Computed values

Calculations on the (10-11) surface of Ge5Si (P-62m) (8.8 Å film, hydrogen-capped) with rev-vdW-DF2 yield an ionization potential of 4.80 eV.
With LDA, we obtain for GaAlNAs (110) (Pmn21) (12.6 Å film) an ionization potential of 5.39 eV.
Calculations on Pb2CdS3 (001) (Cmcm) (5.8 Å film) with HSE12 yield an ionization potential of 5.14 eV.
With HSE06, we obtain for Bi2OSF2 (110) (Pmc21) (10.3 Å film) an ionization potential of 7.20 eV.
Calculations on a two-dimensional (2D) nanosheet of CdI2-type CoBr2 (1 layer) with HSE06 yield an ionization potential of 7.43 eV.
With HSE12+SOC, we obtain for laurionite-type SrHOI (010) (4.2 Å film) an ionization potential of 6.69 eV.
With HSE06, we obtain for a sheet of InNbO3 (R-3) (4 layers) an ionization potential of 4.27 eV.
With r2SCAN, we obtain for Hg2SiS4 (101) (I-42m) (5.0 Å film) an ionization potential of 6.54 eV.
Calculations on the (001) surface of BaMgS2 (Pnma) (20.7 Å film) with rev-vdW-DF2 yield an ionization potential of 5.88 eV.
Calculations on the (100) surface of Li2GeF6 (P42/mnm) (9.2 Å film) with HISS yield an ionization potential of 10.42 eV.
Calculations on a two-dimensional (2D) nanosheet of CeH2P2O6 (P-3m1) (2 layers) with r²SCAN+D3(BJ) yield an ionization potential of 7.02 eV.
With PBEsol, we obtain for the (11-20) surface of ScAlN2 (P3m1) (5.0 Å film) an ionization potential of 4.42 eV.